At the r2SCAN+rVV10 level, hexagonal LiSm3SiS7 (P6_3, #173) shows a lowest Γ-point optical vibrational wavenumber of 55 1/cm, a maximum phonon frequency ω_max at Γ (with NAC) of 580 1/cm and an average frequency ω_avg of the polar lattice vibrations of 137 1/cm.
At the r2SCAN+rVV10 level, rock-salt lanthanum monophosphide (Fm-3m, #225) shows a formation energy per atom of -1.82 eV atom⁻¹. When LaP (Fm-3m) is measured, the formation enthalpy is -72.2 kcal/mol (NaCl type).
At the r2SCAN+rVV10 with independent particles and r2SCAN+rVV10's gap level, Li4CdN2 (R3m) shows an ε_∞ (IPA) of 7.23 and a spread in the absorption edge across light polarizations of 0.14 eV.
According to r2SCAN, hexagonal ytterbium gallium silicide YbGaSi (P-6m2, #187) has a density ρ of 7.53 g/cm³, a decomposition energy (negative if stable) of 1 meV/atom, a crystal binding energy relative to isolated atoms of 3.80 eV atom⁻¹ and a Fermi-level density of states of 0.45 per eV per atom.